Simulation summary

amorphous SiO₂ surface with an OH density of 4.1 nm⁻², reaction O-[C3H9Si]* + Ni(dmap)2 → O-Ni(dmap)* + [C3H9Si]dmap (Ni(dmap)2 = bis(1-dimethylamino-2-propoxo)nickel) at a full inhibitor layer of (dimethylamino)trimethylsilane (bound by SiMe3(NMe2) + H* → SiC3H9* + C2H7N; 2.8 per nm²), lateral cell area 1.45 nm², under 10 Pa of gas by transition-state theory on optB88-vdW//r2SCAN+rVV10 (remark: not checked against measurements; a higher saddle may lie on the way; one patch of a glass that a learned potential made; the slab has a lower form; with estimated vibrations) → decadic logarithm of the reverse reaction rate constant, k in s⁻¹, at 250 °C 5.9, log10 γ (γ = reaction probability per collision) at 250 °C -27.9